First-principles data

Calculations on a slab model of the orthorhombic Pca21 ZrO₂ (001) surface (free-standing, 6 cation layers) (P ∥ c, 1×2 supercell of area 53 Å², 2 OH⁻/H⁺ adsorbate pairs on the +/− polar faces, 1 Sr on Zr sites plus 1 V_O, dopants in the first cation layer at the − face) with LDA on r2SCAN+rVV10 geometries (remark: not checked against measurements) yield a solution energy relative to rock-salt SrO and monoclinic ZrO₂ of -1.553 eV per Sr.
With HSE06 on r2SCAN geometries, we obtain for a Zn atom (bonded to 5 O; 3.36 Å from the defect) at an O vacancy holding one H (charge -1; as H on metal; the missing O was bonded to 3 Ga; nearest metals Ga at 1.4 Å, In at 2.1 Å, Zn at 2.4 Å, Ga at 3.3 Å and Ga at 3.4 Å) in amorphous indium gallium zinc oxide with an atomic ratio of In:Ga:Zn = 1:3:2 (remark: such values missed their lab check; a learned potential made the glass; metals trap two of the electrons, and in HSE06 such forms are almost never as stable as charge +1) a ⁶⁷Zn quadrupole coupling C_Q (eQV_zz/h) of -11.0 MHz.
With LAK on r2SCAN geometries, we obtain for an O atom (bonded to 1 In, 1 Ga and 2 Zn; 2.95 Å from the defect) at an O vacancy holding two H (charge 0; as two H on metals; the missing O was bonded to 1 In and 2 Ga; nearest metals Ga at 2.0 Å, Ga at 2.0 Å, In at 2.4 Å, Zn at 2.9 Å and Zn at 3.0 Å) in InGaZnO₄ in the amorphous state (remark: such values missed their lab check; a learned potential made the glass) a ¹⁷O quadrupole coupling C_Q (eQV_zz/h) of -2.38 MHz.
Calculations on TiP-type PZr (crystal structure from r2SCAN) with r2SCAN yield an a-axis ρ₀λ figure of merit in the constant-mean-free-path approximation of 21.5 ×10⁻¹⁶ Ω m², a product of bulk resistivity and electron mean free path for current along c, with constant mean free path of 37.0 ×10⁻¹⁶ Ω m² and a ρ×λ figure of merit (constant mean free path, from the isotropic average of the conductivity tensor) of 25.0 ×10⁻¹⁶ Ω m².
With r2SCAN, we obtain for the Σ15 (5-12)[11-2] symmetric tilt grain boundary in rock-salt MgO (remark: not checked against measurements) a work of separation into two free surfaces of 1.76 J/m^2.
Calculations on the Moᵢ defect in m-HfO₂ (charge +2, spin 1, about Ci symmetry, nucleus: O with 4 Hf at 2.16 to 2.30 Å, 3.12 Å from the atom with the most spin, mean of 2 alike) with PBEsol on HSE06 geometries (remark: the ground state is unsure) yield a ¹⁷O Fermi contact term of -3.31 MHz, an anisotropic part b of the ¹⁷O hyperfine interaction (A∥ = a_iso + 2b) of -1.72 MHz, a ¹⁷O quadrupolar coupling constant C_Q of -0.70 MHz and a Voronoi atomic spin population ρ of 0.027 electrons.
Calculations on a Si atom (in C3H9Si; bonded to 3 C, and to O of the surface) of reacted SiMe3Cl (split into C3H9Si (on O) and Cl (on Ti)) on bare anatase TiO2(101) (coverage 0.86 per nm²) with PBEsol ΔSCF on r2SCAN+rVV10 geometries (remark: not checked against measurements; other products may be lower) yield a Si 2p3/2 XPS chemical shift vs. Si bonded to 3 C and one Cl in gas-phase TMCS of -0.69 eV.
With r2SCAN, we obtain for an O atom (bonded to 1 Ga and 3 Zn; 3.80 Å from the defect) (the lower in coupling of 2 such) at interstitial H (charge +1; as a hydroxyl; nearest metals Ga at 2.4 Å, Zn at 2.5 Å, Zn at 2.5 Å, Zn at 2.6 Å and Zn at 2.8 Å) in amorphous GaZnO_x (Ga/Zn = 1/2) (remark: such values missed their lab check; a learned potential made the glass; includes a lasting rearrangement of the glass) a ¹⁷O quadrupole coupling C_Q (eQV_zz/h) of -2.33 MHz and an EFG asymmetry parameter η of 0.61.